{"compound": "clean Ru(0001) surface", "system": "reaction Ta(NMe2)5 → Ta(NMe2)4* + NMe2* (Ta(NMe2)5 = pentakis(dimethylamido)tantalum) at a full inhibitor layer of acetic acid (bound by AcOH → C2H3O2* + ½ H2; 7.6 per nm²), less one molecule per cell,, 1.57 nm² cell, gas at 10 Pa", "method": "transition-state theory on optB88-vdW//r²SCAN+rVV10", "remark": "not checked against measurements; a surface atom is drawn up, over an unknown barrier; from a constrained structure, not a true saddle; with estimated vibrations", "log10 of the rate constant of the reaction from the adsorbed state in s⁻¹ (250 °C)": -54.9}